Within r2SCAN, Co7Ni (space group Pmm2, No. 25) (-0.75% biaxial strain in the (001) plane) is found to have a longest distance from Ni to its first shell of neighbours of 2.482 Å and a strain normal to the (001) plane of 0.709 %.
Within SevenNet-l3i5 (machine-learned potential), EuAl4 (space group I4/mmm, No. 139) is found to have a lowest optical phonon at the zone centre (negative if imaginary) of 26.49 cm⁻¹.
LiReO4 (space group Fd-3m, No. 227) was studied in PBEsol0, where its calculated smallest direct gap equals 6.312 eV.
Mo6Fe11C5 (space group C2/m) was studied in PBE, where its magnetic moment equals 0.3 μB/atom.